DFT results

According to detailed balance with unit sticking on RPBE//rev-vdW-DF2, chd adsorbed on Mo(110) (chd: 1,3-cyclohexadiene) (remark: the same calculation in rev-vdW-DF2 missed its lab check on binding energies) has a desorption rate constant at 200 °C, log10(k/s⁻¹) of 7.0, a desorption rate constant at 300 °C, log10(k/s⁻¹) of 8.9 and a desorption rate constant at 400 °C, log10(k/s⁻¹) of 10.2.